Simulation summary

DFT-r2SCAN run on Ti₅B₂As (I4/mcm) finished: electric field gradient (EFG) V_zz at boron nuclei = 0.40 ×10²¹ V/m², EFG asymmetry parameter η at the B site = 0.39, magnitude of e²qQ/h at the B site = 0.394 MHz, maximum boron nuclear quadrupole resonance (NQR) frequency = 0.202 MHz, electric field gradient (EFG) V_zz at arsenic nuclei = 5.98 ×10²¹ V/m², EFG asymmetry parameter η at the As site = 0.00
DFT-r2SCAN run on AgBiCr2O8 (P-3m1) finished: electron band mass = 2.20 m_0
DFT-r2SCAN run on SrCaZn3 (Cmcm) finished: hyperbolic bandwidth = 0.00 eV, average imaginary part of the interband relative permittivity (800–2500 nm) = 29
DFT-r2SCAN run on CaY2Si3O10 (P-1) finished: effective electron mass at 18° to the [01−1] direction = 0.51 m_0, effective electron mass at 12° to the [1−1−1] direction = 0.55 m_0, effective electron mass at 24° to the [111] direction = 0.59 m_0
r2SCAN+U run on NaLi₃CrSbO₆ (C2) finished: mean atomic volume = 9.8 Å³ per atom
DFT-r2SCAN run on La₈In₂Al (C2/m) finished: (ρλ)_max (worst transport axis) = 32.7 ×10⁻¹⁶ Ω m², current spin polarisation P = 1 %
r2SCAN+rVV10 run on C6H12MgO14P2 (P-1) finished: mean atoms-in-molecules (AIM) charge on Mg = 1.79 e, mean atoms-in-molecules (AIM) charge on H = 0.47 e, mean atoms-in-molecules (AIM) charge on C = 0.72 e, mean atoms-in-molecules (AIM) charge on P = 3.87 e, mean atoms-in-molecules (AIM) charge on O = -1.40 e
DFT-HSE06 run on Ag2In2TeS3 (C2) finished: theoretical band gap = 1.32 eV
DFT-r2SCAN run on Ta6NbAl (Pm-3) finished: Fermi-level density of states = 0.76 per eV per atom
DFT-r2SCAN run on Re₃N (P-6m2) finished: reflectance dip wavelength = 490 nm, reflectivity at the bottom of the spectral dip = 48 %
r2SCAN+rVV10 run on CsCaScBr₆ (P312) finished: m*_DOS (electrons) = 22 m_0, effective density of states in the conduction band at 300 K = 2.6e+21 cm^-3, energy offset of the second conduction band from the first = 0.00 eV, hole effective mass = 6.1 m_0, valence band DOS mass = 12 m_0, valence-band effective DOS at 300 K = 1.1e+21 cm^-3
DFT-r2SCAN run on LiMoOsAl (F-43m) finished: theoretical energy gap including spin-orbit interaction = 0.00 eV
DFT-HSE06 run on BaCaRh4 (F-43m) finished: theoretical band gap = 0.00 eV
DFT-r2SCAN run on Ce₂Tc₂Si₂C (C2/m) finished: shortest Tc–C bond length = 1.92 angstrom, shortest Tc–Si bond length = 2.43 angstrom, shortest Ce–C bond length = 2.72 angstrom
DFT-r2SCAN run on FeRhSb4 (P-1) finished: mean atomic volume = 21.7 Å³ per atom
r2SCAN+rVV10 shifted to the HSE06 gap run on K₃AuO (Pm-3m) finished: static refractive index n(0) = 2.05, high-frequency dielectric constant = 4.20, refractive index n (λ = 589 nm) = 2.16, lowest photon energy with direct absorption coefficient α_dir ≥ 1 μm⁻¹ = 1.52 eV, theoretical absorption threshold measured from the band-gap energy = 0.07 eV, lowest photon energy with direct absorption coefficient α_dir ≥ 10 μm⁻¹ = 2.37 eV
DFT-HSE06 run on BaPrAgSe2S (Cmcm) (remark: 4f levels left out) finished: theoretical minimum direct band gap = 2.49 eV
DFT-r2SCAN run on ZnGa₂Al₂ (Ibam) finished: hyperbolic bandwidth = 0.00 eV, average imaginary part of the interband relative permittivity (800–2500 nm) = 90
r2SCAN+rVV10 run on Rb₂TlTcI₈ (P2/m) finished: mean atomic volume = 42.3 Å³ per atom
r2SCAN+rVV10 shifted to the HSE06 gap run on In2Te3 (C2/m) finished: theoretical absorption threshold measured from the band-gap energy = 0.24 eV, lowest photon energy with direct absorption coefficient α_dir ≥ 10 μm⁻¹ = 1.99 eV, direct absorption coefficient at 589 nm = 14 per μm, ideal solar conversion efficiency of a 0.5 micron thick PV cell without phonon-assisted absorption = 26.5 %
r2SCAN+rVV10 run on La₆Pt₂Se₃S (C2/m) finished: Fermi-level density of states = 0.69 per eV per atom
DFT-r2SCAN run on RuO₃ (P6₃22) finished: B_0 = 176 GPa
DFT-r2SCAN run on Ca2Al3O5(OH)3 (Cmce) finished: formation energy per atom = -2.73 eV/atom
DFT-HSE06 run on CeTb₂YN₄ (P2/m) (remark: 4f levels left out) finished: theoretical band gap = 0.00 eV